Computed values

With r2SCAN on r2SCAN+rVV10 geometries, we obtain for a surface Hf atom (bonded to 4 O and 2 F, and to N of the adsorbate; 0.9 Å below the adsorbate-free surface's top heavy atom) beside reacted trisilylamine (split into H6NSi2 (on Hf) and SiH3 (on O)) on fluorine-terminated m-HfO2(001) with a bridging F density of 7.6 nm⁻² (areal coverage of 0.95 per square nanometer) (remark: one of several forms of this termination; the surface is metastable, as it has a lower form; other products may be lower) a Bader charge on Hf in the ground state of 2.67 e and a Bader charge on Hf in the core-hole state, including the charge of the hole of 2.79 e.